Simulation summary

compound & space group & theory & result \\
\hline
Nb2Au3 & I4/mmm & r²SCAN & interband ε2 (0.5 eV) 105; interband ε2 (0.75 eV) 50; interband ε2 (1 eV) 30; interband ε2 (1.25 eV) 23; interband ε2 (1.5 eV) 21; interband ε2 (2 eV) 15 \\
CaMgRh intermetallic & Imma & r²SCAN & interband ε2 (3 eV) 8.4; interband ε2 (5 eV) 4.0 \\
Ti$_{8}$CO$_{4}$ & P$\bar{4}$m2 & r²SCAN & interband ε2 (3 eV) 10; interband ε2 (5 eV) 7.6 \\
Sr$_{3}$Mg$_{2}$Au$_{4}$ intermetallic & C2/m & r²SCAN & interband ε2 (0.5 eV) 66; interband ε2 (0.75 eV) 43; interband ε2 (1 eV) 25; interband ε2 (1.25 eV) 23; interband ε2 (1.5 eV) 19; interband ε2 (2 eV) 12 \\
Hf$_{2}$CuZn$_{3}$ intermetallic & Fmmm & r²SCAN & interband ε2 (3 eV) 9.9; interband ε2 (5 eV) 9.8 \\
D019 Zr$_{3}$Al & - & r²SCAN & interband ε2 (3 eV) 18; interband ε2 (5 eV) 6.5 \\
tantalum nickel germanide (TaNiGe) & Pnma & r²SCAN & interband ε2 (0.5 eV) 58; interband ε2 (0.75 eV) 41; interband ε2 (1 eV) 22; interband ε2 (1.25 eV) 19; interband ε2 (1.5 eV) 19; interband ε2 (2 eV) 22 \\
ytterbium nickel hydride (YbNiH$_{3}$) & Pm$\bar{3}$m & r²SCAN & interband ε2 (3 eV) 7.3; interband ε2 (5 eV) 5.0 \\
barium silver selenide (Ba$_{2}$AgSe$_{3}$) & Cmcm & r2SCAN+rVV10 & interband ε2 (0.5 eV) 23; interband ε2 (0.75 eV) 16; interband ε2 (1 eV) 8.0; interband ε2 (1.25 eV) 1.6; interband ε2 (1.5 eV) 1.2; interband ε2 (2 eV) 0.57 \\
ordered YMg$_{0.25}$Zn$_{0.75}$ & Pmmm & r²SCAN & interband ε2 (0.5 eV) 19; interband ε2 (0.75 eV) 16; interband ε2 (1 eV) 15; interband ε2 (1.25 eV) 17; interband ε2 (1.5 eV) 20; interband ε2 (2 eV) 18 \\
Rh$_{3}$PdSn$_{4}$ intermetallic & Pm & r²SCAN & interband ε2 (0.5 eV) 20; interband ε2 (0.75 eV) 19; interband ε2 (1 eV) 27; interband ε2 (1.25 eV) 28; interband ε2 (1.5 eV) 21; interband ε2 (2 eV) 18 \\
Pd$_{3}$Ag$_{2}$Au$_{6}$ intermetallic & C2/m & r²SCAN & interband ε2 (0.5 eV) 86; interband ε2 (0.75 eV) 44; interband ε2 (1 eV) 19; interband ε2 (1.25 eV) 17; interband ε2 (1.5 eV) 16; interband ε2 (2 eV) 14 \\
MgGa$_{5}$ intermetallic & Cm & r²SCAN & interband ε2 (3 eV) 6.5; interband ε2 (5 eV) 1.3 \\
scandium tantalum boride (ScTa$_{2}$B$_{6}$) & P6/mmm & r²SCAN & interband ε2 (0.5 eV) 47; interband ε2 (0.75 eV) 32; interband ε2 (1 eV) 23; interband ε2 (1.25 eV) 19; interband ε2 (1.5 eV) 19; interband ε2 (2 eV) 16 \\
Sc2PtAlS & P4/nmm & r²SCAN & interband ε2 (0.5 eV) 42; interband ε2 (0.75 eV) 27; interband ε2 (1 eV) 29; interband ε2 (1.25 eV) 20; interband ε2 (1.5 eV) 18; interband ε2 (2 eV) 9.6 \\
SrNiRhSn2 & P4/nmm & r²SCAN & interband ε2 (0.5 eV) 53; interband ε2 (0.75 eV) 50; interband ε2 (1 eV) 37; interband ε2 (1.25 eV) 30; interband ε2 (1.5 eV) 24; interband ε2 (2 eV) 12 \\
RhIrPd intermetallic & Pmmn & r²SCAN & interband ε2 (0.5 eV) 217; interband ε2 (0.75 eV) 154; interband ε2 (1 eV) 86; interband ε2 (1.25 eV) 53; interband ε2 (1.5 eV) 42; interband ε2 (2 eV) 29 \\
Cu$_2$Ga$_2$LaSc & P$\bar{3}$m1, no. 164 & r²SCAN & interband ε2 (3 eV) 11; interband ε2 (5 eV) 9.3 \\
barium palladium germanide (BaPdGe$_{2}$) & Cmcm & r²SCAN & interband ε2 (3 eV) 9.5; interband ε2 (5 eV) 6.7 \\
SrPdPtAl5 & Imm2 & r²SCAN & interband ε2 (0.5 eV) 45; interband ε2 (0.75 eV) 38; interband ε2 (1 eV) 36; interband ε2 (1.25 eV) 33; interband ε2 (1.5 eV) 23; interband ε2 (2 eV) 15 \\
niobium telluride (NbTe$_{2}$) & Fmm2 & r2SCAN+rVV10 & interband ε2 (0.5 eV) 6.4; interband ε2 (0.75 eV) 7.6; interband ε2 (1 eV) 7.9; interband ε2 (1.25 eV) 7.9; interband ε2 (1.5 eV) 6.9; interband ε2 (2 eV) 6.9 \\
Y6In2CO & Fm-3m & r²SCAN & interband ε2 (3 eV) 12; interband ε2 (5 eV) 6.4 \\
Mg9AgIn2 & P4/mmm & r²SCAN & interband ε2 (0.5 eV) 137; interband ε2 (0.75 eV) 65; interband ε2 (1 eV) 49; interband ε2 (1.25 eV) 42; interband ε2 (1.5 eV) 36; interband ε2 (2 eV) 12 \\
Ca$_{2}$PtGa$_{6}$ intermetallic & P$\bar{3}$m1 & r²SCAN & interband ε2 (0.5 eV) 77; interband ε2 (0.75 eV) 57; interband ε2 (1 eV) 54; interband ε2 (1.25 eV) 43; interband ε2 (1.5 eV) 37; interband ε2 (2 eV) 19 \\
Ba2CuZn4Ga3 & P-4m2 & r²SCAN & interband ε2 (3 eV) 13; interband ε2 (5 eV) 5.0 \\
Li2Mg3Au2Cd & P-4m2 & r²SCAN & interband ε2 (3 eV) 9.9; interband ε2 (5 eV) 3.8 \\
Ni$_{2}$AuAl$_{2}$ intermetallic & P4/mbm & r²SCAN & interband ε2 (3 eV) 14; interband ε2 (5 eV) 9.2 \\
ScNbRh$_{6}$ intermetallic & Fm$\bar{3}$m & r²SCAN & interband ε2 (0.5 eV) 41; interband ε2 (0.75 eV) 38; interband ε2 (1 eV) 56; interband ε2 (1.25 eV) 44; interband ε2 (1.5 eV) 49; interband ε2 (2 eV) 38 \\
strontium gold nitride (Sr$_{5}$Au$_{2}$N$_{2}$) & C2/m & r2SCAN+rVV10 & interband ε2 (3 eV) 4.6; interband ε2 (5 eV) 3.6 \\
Ba$_{2}$Rh$_{2}$Zn intermetallic & Immm & r²SCAN & interband ε2 (0.5 eV) 21; interband ε2 (0.75 eV) 22; interband ε2 (1 eV) 29; interband ε2 (1.25 eV) 26; interband ε2 (1.5 eV) 20; interband ε2 (2 eV) 14 \\
lanthanum palladium platinum germanide (La$_{2}$PdPtGe$_{4}$) & Amm2 & r²SCAN & interband ε2 (3 eV) 12; interband ε2 (5 eV) 8.4 \\
Ti$_{2}$Ni$_{9}$Pd intermetallic & P4/mmm & r²SCAN & interband ε2 (0.5 eV) 51; interband ε2 (0.75 eV) 45; interband ε2 (1 eV) 53; interband ε2 (1.25 eV) 64; interband ε2 (1.5 eV) 50; interband ε2 (2 eV) 32 \\